Simulation summary

With GGA-PBEsol, we obtain for the band of the rock of PH2 bonded to Si (one mode per cell) at the reacting site after the step PH3(g) → PH2* + H* (at an adatom and the nearest rest atom (bare Si and bare Si)) on clean Si(111)-2×2 with adatoms (1.5 nm² cell) (remark: not checked against measurements; the product may have lower forms) an infrared intensity (per cell, field normal to the surface) of 0.0 km/mol. Calculations on the band of the O-H stretch of hydrogen-bonded OH bonded to Hf and Si (one mode per cell) at the reacting site after the step O-H* + HfBr4 → O-HfBr3* + HBr on α-cristobalite SiO2(101) with 4.9 single silanols per nm² (1.6 nm² cell) with r2SCAN+rVV10 (remark: not checked against measurements; the product may have lower forms) yield an infrared intensity (per cell, field normal to the surface) of 0.5 km/mol.